## InGaZnO4 with an amorphous structure, O atom (bonded to 3 In and 1 Ga; 2.61 Å from the defect) at an O vacancy holding one H (charge +1; as H on metal; the missing O was bonded to 1 In and 3 Zn; nearest metals Zn at 1.9 Å, Zn at 2.0 Å, In at 2.0 Å, Zn at 2.8 Å and Zn at 3.3 Å)
r²SCAN results
remark: such values missed their lab check; a learned potential made the glass; includes a lasting rearrangement of the glass
¹⁷O quadrupole coupling C_Q (eQV_zz/h): -2.69 MHz
electric field gradient asymmetry parameter: 0.75